First-principles data

TiMnRuAl [F-43m, cubic]
functional: r²SCAN+rVV10
crystallographic density Dx: 6.93 g cm⁻³
energy above the lowest-energy combination of other phases: 22 meV atom⁻¹
cohesive energy: 5.28 eV/atom
density of states at the Fermi energy: 0.91 per eV per atom

Au2SbO3 [P-1, triclinic]
functional: r²SCAN+rVV10
crystallographic density Dx: 11.53 g cm⁻³
energy above the lowest-energy combination of other phases: 121 meV atom⁻¹
cohesive energy: 3.94 eV/atom
density of states at the Fermi energy: 0.06 per eV per atom

Ni7O8 [P-3m1]
functional: r²SCAN+U
crystallographic density Dx: 6.30 g cm⁻³
energy above the lowest-energy combination of other phases: 51 meV atom⁻¹
density of states at the Fermi energy: 0.13 per eV per atom

Ag2ReCl6 [R-3, rhombohedral]
functional: r²SCAN+rVV10
crystallographic density Dx: 5.04 g cm⁻³
energy above the lowest-energy combination of other phases: -30 meV atom⁻¹
cohesive energy: 3.30 eV/atom

Mg11V5O16 [Pm, monoclinic]
functional: r²SCAN+U
crystallographic density Dx: 4.23 g cm⁻³
energy above the lowest-energy combination of other phases: 5 meV atom⁻¹

ZnOs2O6 [P42/mnm, tetragonal]
functional: DFT-r2SCAN
crystallographic density Dx: 9.23 g cm⁻³
energy above the lowest-energy combination of other phases: -27 meV atom⁻¹
cohesive energy: 5.10 eV/atom

ZrSiSe4 [C2/m]
functional: r²SCAN+rVV10
crystallographic density Dx: 4.59 g cm⁻³
energy above the lowest-energy combination of other phases: 58 meV atom⁻¹
cohesive energy: 4.58 eV/atom

Th2BeSi [Amm2, orthorhombic]
functional: DFT-r2SCAN
crystallographic density Dx: 9.04 g cm⁻³
energy above the lowest-energy combination of other phases: 107 meV atom⁻¹
cohesive energy: 5.50 eV/atom
density of states at the Fermi energy: 0.74 per eV per atom

Co2TaO6 [P42/mnm, tetragonal]
functional: DFT-r2SCAN
crystallographic density Dx: 7.55 g cm⁻³
energy above the lowest-energy combination of other phases: 71 meV atom⁻¹
cohesive energy: 5.70 eV/atom
density of states at the Fermi energy: 0.29 per eV per atom

KFeO2 [Fdd2]
functional: DFT-r2SCAN
crystallographic density Dx: 3.36 g cm⁻³
energy above the lowest-energy combination of other phases: 97 meV atom⁻¹
cohesive energy: 4.51 eV/atom

HfTiF6 [Fm-3m, cubic]
functional: r²SCAN+U
crystallographic density Dx: 4.03 g cm⁻³
energy above the lowest-energy combination of other phases: 33 meV atom⁻¹

LuAg3Sb2 [P-3m1, trigonal], treated as non-magnetic
functional: r²SCAN+rVV10
crystallographic density Dx: 9.37 g cm⁻³
cohesive energy: 3.59 eV/atom
density of states at the Fermi energy: 0.037 per eV per atom

Ag3B7O13Br [F-43c]
functional: DFT-r2SCAN
crystallographic density Dx: 4.82 g cm⁻³
energy above the lowest-energy combination of other phases: 14 meV atom⁻¹
cohesive energy: 5.69 eV/atom

Au2ScRuO6 [P1, triclinic]
functional: DFT-r2SCAN
crystallographic density Dx: 8.01 g cm⁻³
energy above the lowest-energy combination of other phases: 34 meV atom⁻¹
cohesive energy: 4.78 eV/atom
density of states at the Fermi energy: 0.08 per eV per atom

ZrTi2Ni3As [P4/nmm, tetragonal]
functional: DFT-r2SCAN
crystallographic density Dx: 7.29 g cm⁻³
energy above the lowest-energy combination of other phases: 169 meV atom⁻¹
cohesive energy: 5.12 eV/atom
density of states at the Fermi energy: 0.56 per eV per atom

BaZnSb2O5 [C2/c, monoclinic]
functional: DFT-r2SCAN
crystallographic density Dx: 5.44 g cm⁻³
energy above the lowest-energy combination of other phases: 70 meV atom⁻¹
cohesive energy: 4.37 eV/atom

AsTeF [P-1, triclinic]
functional: r²SCAN+rVV10
crystallographic density Dx: 5.30 g cm⁻³
energy above the lowest-energy combination of other phases: 17 meV atom⁻¹
cohesive energy: 3.16 eV/atom

Ba2BeP2 [Ibam, orthorhombic]
functional: DFT-r2SCAN
crystallographic density Dx: 4.27 g cm⁻³
energy above the lowest-energy combination of other phases: -13 meV atom⁻¹
cohesive energy: 3.99 eV/atom

YGa4 [Pnma], no spin
functional: DFT-r2SCAN
crystallographic density Dx: 5.83 g cm⁻³
cohesive energy: 3.53 eV/atom
density of states at the Fermi energy: 0.282 per eV per atom

MgNiZrO4 [P2/c, monoclinic]
functional: r²SCAN+U
crystallographic density Dx: 5.24 g cm⁻³
energy above the lowest-energy combination of other phases: 44 meV atom⁻¹

V5Fe4B2 [Cmmm, orthorhombic]
functional: DFT-r2SCAN
crystallographic density Dx: 6.68 g cm⁻³
energy above the lowest-energy combination of other phases: 114 meV atom⁻¹
cohesive energy: 5.26 eV/atom
density of states at the Fermi energy: 0.63 per eV per atom

BaMn2N2 [Pnma, orthorhombic]
functional: DFT-r2SCAN
crystallographic density Dx: 5.97 g cm⁻³
energy above the lowest-energy combination of other phases: -2 meV atom⁻¹
cohesive energy: 4.29 eV/atom

Al3OF7 [R3, rhombohedral]
functional: DFT-r2SCAN
crystallographic density Dx: 3.42 g cm⁻³
cohesive energy: 5.43 eV/atom

FeCoAl4 [P4/mmm, tetragonal], treated as non-magnetic
functional: DFT-r2SCAN
crystallographic density Dx: 4.93 g cm⁻³
cohesive energy: 4.26 eV/atom
density of states at the Fermi energy: 0.44 per eV per atom

Ta3AgSi [Pc, monoclinic]
functional: DFT-r2SCAN
crystallographic density Dx: 13.36 g cm⁻³
energy above the lowest-energy combination of other phases: 118 meV atom⁻¹
cohesive energy: 6.55 eV/atom
density of states at the Fermi energy: 0.58 per eV per atom

Cu2PtSi [Pnma]
functional: DFT-r2SCAN
crystallographic density Dx: 11.11 g cm⁻³
energy above the lowest-energy combination of other phases: 156 meV atom⁻¹
cohesive energy: 4.72 eV/atom
density of states at the Fermi energy: 0.33 per eV per atom

ScAu2In [Fm-3m]
functional: DFT-r2SCAN
crystallographic density Dx: 12.02 g cm⁻³
energy above the lowest-energy combination of other phases: 17 meV atom⁻¹
cohesive energy: 4.00 eV/atom
density of states at the Fermi energy: 0.43 per eV per atom

SrO [Pa-3]
functional: DFT-r2SCAN
crystallographic density Dx: 4.37 g cm⁻³
energy above the lowest-energy combination of other phases: 285 meV atom⁻¹
cohesive energy: 5.01 eV/atom
experimental value: SrO (Fm-3m): density = 4.9 g/cm³, cohesive energy = 247 kcal/mol (298 K)

HfTi3O5 [Cm, monoclinic]
functional: r²SCAN+U
crystallographic density Dx: 6.20 g cm⁻³
energy above the lowest-energy combination of other phases: 99 meV atom⁻¹

Cr5B2 [C2/c]
functional: DFT-r2SCAN
crystallographic density Dx: 6.68 g cm⁻³
energy above the lowest-energy combination of other phases: 225 meV atom⁻¹
cohesive energy: 4.28 eV/atom
density of states at the Fermi energy: 0.54 per eV per atom

Cu2FeF6 [P-1]
functional: r²SCAN+U
crystallographic density Dx: 3.85 g cm⁻³

Sr2ZnI6 [P21/c]
functional: DFT-r2SCAN
crystallographic density Dx: 3.87 g cm⁻³
cohesive energy: 2.94 eV/atom